{"compound": "CrFe2CoO6", "space_group": "R3", "method": "HSE06 hybrid DFT", "computed least direct gap [eV]": 2.77, "density [g/cm³]": 5.54}
{"compound": "RhPrAs", "space_group": "I41md", "method": "r2SCAN meta-GGA", "remark": "4f moments left out", "net moment [μB/atom]": 0.00}